Calculated properties

EuMgBi2 [I4/mmm, #139] was studied in DFT (PBEsol), where its elastic constant C44 equals 28.91 GPa, its largest spin moment on one atom equals 6.835 μB, its Poisson's ratio (Hill average) equals 0.222, its longitudinal speed of sound in a polycrystal equals 2.926 km/s, its transverse speed of sound in a polycrystal equals 1.749 km/s and its elastic Debye temperature equals 188.1 K. Within hybrid DFT (HSE06), lanthanum zirconate [Fd-3m, #227] (+2.4% biaxial strain in the (111) plane, other dimensions held) is found to have a mean distance to the nearest neighbour of 2.184 Å, a shortest distance from La to its first shell of neighbours of 2.350 Å and a longest distance from La to its first shell of neighbours of 2.713 Å. Mn2Fe4SiGe [P4/mmm, #123] was studied in DFT (PBEsol), where its bulk modulus equals 253 GPa. Within DFT (LDA), CSe2 [R-3m] is found to have an elastic constant C44 of 1.94 GPa. TiCr5In2 [P-4m2, #115] was studied in OFR2, where its density of states within about 0.2 eV of the Fermi level equals 0.742 states/eV per atom. Within EAM (force field), Co2CuAl [P4/mmm] is found to have a volume of 12.6 Å³/atom. Within DFT (PBEsol), CrW3C2N2 [P3m1, #156] is found to have a volume of 9.6 Å³/atom. Within DFT (PBEsol), CeCoAl4 [Cmcm, #63] is found to have a volume of 17.1 Å³/atom. C18H10Te2 [P21/c, #14] was studied in rVV10, where its hole mass (harmonic mean over directions) equals 2.519 m_e, its shear modulus (Hill average) equals 5.06 GPa, its Young's modulus (Hill average) equals 13.48 GPa and its Poisson's ratio (Hill average) equals 0.331. Within HSE06+D3, C11H8BrN3O [P-1, #2] (at 1 GPa) is found to have a longest distance from Br to its first shell of neighbours of 1.882 Å and a change in volume of -7.171 %. Within PET-OMat-S (machine-learned potential), MnAu9Pt2 [P4/mmm, #123] is found to have a formation energy of -0.02 eV/atom. Within DFT (PBEsol), W2Ru5Ni [Amm2] is found to have a bulk modulus of 330 GPa.